Computed values

LAK ΔSCF on r2SCAN geometries gives a metal with a share of the trapped electrons at an O vacancy (charge 0) in amorphous phase of InGaZnO4 (270 K/ps quench) (remark: not checked against measurements; a learned potential made the glass; some sites aren't minima in HSE06; some sites include a lasting rearrangement of the glass) an average In 3d binding energy shift of the 7 In atoms coordinated by 5 O, with respect to the In average in the defect-free film of -0.18 eV, a mean Zn 2p core-level binding-energy shift over 11 Zn sites (relative to the Zn mean in the defect-free film) of 0.16 eV, a minimum Zn 2p core-level shift (CLS) across 11 Zn sites, referenced to the mean Zn binding energy in the defect-free film of -0.43 eV, a shift in Zn 2p core-electron binding energy (ΔCEBE) from the Zn average of the film without defects, maximum of 11 zinc sites of 0.93 eV and a Zn 2p binding energy shift scatter (1σ, 11 sites where the selected atom is Zn) of 0.42 eV.
r2SCAN ΔSCF gives an In atom (neighbours O at 2.07, 2.07, 2.15, 2.15 and 2.29 Å; nearest metal In at 3.24 Å; 2.43 Å from the defect) at an O vacancy (charge +2; the missing O was bonded to 3 In; nearest metals In at 2.4 Å, In at 2.6 Å, In at 2.8 Å, In at 3.8 Å and In at 3.9 Å) in amorphous In2O3 (remark: not checked against measurements; a learned potential made the glass; without the cell's charged background, about 0.2 eV higher per unit of positive charge) an In 3d XPS binding energy shift vs. the mean over In atoms in the defect-free film of 0.31 eV.